DFT results

| Compound | Symmetry | Case | Method | Remark | Result |
|---|---|---|---|---|---|
| CH3NCO* → CH3N* + CO* on Ru(10-11) | - | - | r²SCAN+rVV10//rev-vdW-DF2 | not checked against measurements | reaction energy (each species adsorbed separately) -1.32 eV |
| amorphous phase of InGaZnO4 (3 K/ps quench) | - | O atom (bonded to 3 In and 1 Ga at 1.86 to 2.31 Å), quenched structure 1, no defects | r²SCAN with semicore states | such values missed their lab check; a learned potential made the glass | quadrupole coupling C_Q of ¹⁷O -1.88 MHz |
| gas-phase dissociative electron attachment e⁻ + SiH2(OMe)2 → SiH(OMe)2 + H⁻ | - | - | ωB97M-V//ωB97X-D3(BJ) | not checked against measurements | thermochemical threshold energy at 0 K 3.29 eV |
| Mo deposition on Mo(321) by thermal ALD (first pulse Mo((CH3)3CN)2(N(CH3)2)2, second pulse SiH4) | - | doses: 10 Pa for 2 s then 100 Pa for 10 s, with 5 s purges | a mean-field microkinetic model on RPBE//rev-vdW-DF2 (worse than guessing on published processes) | this model missed its lab check; every site acts as a step edge in the model; the model has no sink for the precursor's carbon, so any that stays limits growth; saturation is unsure, as dense layers rebuild the surface; no growth of Mo, with solid MoSi2 favoured; that may be false, as this functional puts deposition too far uphill | net Mo growth per cycle (100 °C) 0.00 atoms/nm²; net Mo growth per cycle (200 °C) 0.00 atoms/nm²; net Mo growth per cycle (300 °C) 0.00 atoms/nm²; net Mo growth per cycle (400 °C) 0.00 atoms/nm² |
| hydroxylated (0001) surface of α-Al2O3 at a bridging OH coverage of 15.3 nm⁻² | - | gain peak (mostly the antisymmetric C-H stretch of CH3 bonded to C; the higher in wavenumber of 2 such) in the infrared difference spectrum (after less before, reacting groups only, field normal to the surface, 20 cm-1 line width) of the step O-H* + Hf(MeCp)2Me(OMe) → O-Hf(MeCp)2(OMe)* + CH4, computational cell 1.4 nm² in area | r²SCAN+rVV10 | not checked against measurements; the product may have lower forms | infrared intensity gained (per cell, as that of one line of the same height) 18 km/mol |
| (001)-oriented SrMoO3/P4mm-PbZr0.5Ti0.5O3/SrMoO3 heterostructure with SrO-terminated electrodes under short-circuit boundary conditions | - | 17 cation planes thick, ending in (Zr,Ti)O2, ordered alloy, cubic perovskite SrMoO3 strained to fit the film, abrupt single-domain model | PBEsol on r²SCAN+rVV10 geometries | the same calculation in HSE06 missed its lab check; carriers spilled into the film in r2SCAN+rVV10, so barriers and fields reflect a pinned band edge, not the interface | electron barrier (interface that the polarization points away from) 1.09 eV; electron barrier (interface that the polarization points toward) -0.49 eV; hole barrier (interface that the polarization points away from) 1.34 eV; hole barrier (interface that the polarization points toward) 2.91 eV |
| free-standing 1T-HfS2 monolayer with Si at the S site | - | - | DFT-HSE06 | not checked against measurements | formation energy when neutral (from diamond-structure Si and α-S) 5.26 eV |
| single Ag atom on freestanding GaS monolayer with one S vacancy in the top S layer | - | adsorbed from above, 63-atom sheet supercell | HSE06+rVV10 on r²SCAN+rVV10 geometries | - | highest filled level relative to the vacuum (on the atom's side) -4.67 eV; lowest empty level relative to the vacuum (on the atom's side) -3.81 eV |
| CoCp2 adsorbed on β-Si3N4(0001) with 6.0 OH and 6.0 NH per nm² | - | coverage 0.67 per nm², intact | r²SCAN+rVV10 | the surface is metastable, as it has a lower form | net Bader charge on the adsorbate 0.06 e; vacuum level shift on adsorption -0.61 eV; magnitude of the adsorbate's Hirshfeld spin moment 0.98 μB |
| 1T-rhodium ditelluride | P-3m1, no. 164 | after r2SCAN structural relaxation | DFT-HSE06 | without dispersion, so weakly bound layers or chains may lie too far apart | mean Fermi velocity 8.46 ×10⁵ m/s |
| hydroxylated β-Ga2O3(010), with 5.8 terminal OH and 5.8 bridging OH per nm² | - | reaction (O)2GaMe* + H2O → (O)2Ga(OH)* + CH4 (co-reactant's ligand exchange; following O-H* + GaMe3 → O-GaMe2* + CH4 and then O-H* + O-GaMe2* → (O)2GaMe* + CH4; the grafted Ga is bonded to two O and two OH of the surface), 1.37 nm² cell | transition-state theory on HSE06-D3(BJ)//r²SCAN+rVV10 | r2SCAN+rVV10 missed its lab check on barriers; a higher saddle may lie on the way; a lower path may exist; the barrier may be largely the molecule's release from another site | log10 of the rate constant of crossing the barrier in s⁻¹ (from the adsorbed state, 400 °C) 1.8 |
| reaction Ir(acac)(CO)2(g) → Ir(s) + CH3C(O)CHCCH2(g) + 1/2 CO2(g) + 3/2 CO(g) + 1/2 H2O(g) | - | acac: acetylacetonate | ωB97M(2) with measured sublimation enthalpies | the same calculation in ωB97M-V missed its lab check | reaction enthalpy at 298 K 2.80 eV |
| Mo substituting for Ta in amorphous Ru37Ta37N26 | - | unweighted average over sites | RPBE on r²SCAN geometries | not checked against measurements; a learned potential made the glass; some hops differ from the host atom's; only 2 sites gave a value; sites were chosen for an easy hop of the host's atom | binding energy to a neighbouring Ta vacancy (positive if they attract) -0.02 eV; activation energy of the vacancy hop relative to Ta's own (barrier difference less binding) 0.07 eV |
| gaseous SiFBr | - | name: bromofluorosilylene | ωB97M-V without VV10//ωB97X-D3(BJ) | - | dipole moment 1.29 D; mean static electronic polarizability 7.70 Å³ |
| a-Ga-Zn-O (cation ratio Ga:Zn = 1:5) | - | Zn atom (neighbours O at 1.83, 1.91 and 2.09 Å; nearest metal Ga at 2.79 Å; 1.91 Å from the defect) at an O vacancy (charge +1; the missing O was bonded to 1 Ga and 3 Zn; nearest metals Ga at 1.7 Å, Zn at 1.9 Å, Zn at 2.5 Å, Zn at 2.7 Å and Ga at 3.2 Å) | HSE06 on r²SCAN geometries | a learned potential made the glass; this form is never the stable one in HSE06 | net s spin on the atom (in its PAW sphere) 0.009 electrons; net p spin on the atom (in its PAW sphere) 0.027 electrons; net d spin on the atom (in its PAW sphere) 0.019 electrons |
| reaction Ni(Me-amd)* + H* → Ni* + HMe-amd* on Ni(111) | - | HMe-amd: N,N'-dimethylacetamidine, Me-amd: N,N'-dimethylacetamidinate | r²SCAN+rVV10//rev-vdW-DF2 | the same calculation in rev-vdW-DF2 missed its lab check | activation barrier from the separately adsorbed reactants 1.38 eV |